DFT results

Formula & Space group & Case & Functional & Result \\
\hline
In$_{5}$Al$_{3}$P$_{4}$Sb$_{4}$ & R3m & - & PBEsol+D3(BJ) & computed bandgap energy 0.0 eV \\
Ag$_{5}$Pd$_{5}$Sn$_{2}$ & Pmm2 & Pmm2 ordered phase, 58% dissimilar pairs & MACE-MPA-0 (machine-learned potential) & volume 17 Å^3/atom \\
Ru4NbC3N2 & R-3m & on the lattice of Ti4NbC3N2 & r2SCAN meta-GGA & average nearest-neighbor distance ⟨d$_{NN}$⟩ 2.067 Å; average Ru-site bond length (6 nearest neighbors) 2.157 Å \\
Co$_{3}$NiCu$_{2}$ & P4mm & - & DFT (PBEsol) & magnetic moment 0.9 μB/atom \\
Cd$_{2}$V$_{3}$O$_{8}$ & C2/m & - & PET-OMat-S (machine-learned potential) & polycrystalline shear modulus in the Voigt-Reuss-Hill approximation 42.41 GPa; Hill-averaged Young's modulus 114.8 GPa; ν (Hill average) 0.354; aggregate compressional wave velocity V$_{P}$ 5.996 km/s; transverse sound velocity v$_{t}$ of the polycrystalline aggregate 2.851 km/s; Debye temperature from elastic constants 412.8 K \\
YTeS & Cm & - & DFT (PBEsol) & computed bandgap energy 1.2 eV \\
K$_{2}$LaO$_{6}$Ru & Fm$\bar{3}$m & - & DFT (PBEsol) & average DOS within approximately ±0.2 eV of the Fermi level 0.447 states/eV per atom; polycrystalline shear modulus in the Voigt-Reuss-Hill approximation 45.10 GPa; Hill-averaged Young's modulus 119.6 GPa; stiffness matrix element C11 244.2 GPa; stiffness matrix element C12 49.59 GPa; stiffness matrix element C44 25.39 GPa \\
C$_{22}$H$_{24}$Te$_{4}$ & P$\bar{1}$ & - & SevenNet-l3i5+D3(BJ) (machine-learned potential) & volume 11 Å^3/atom \\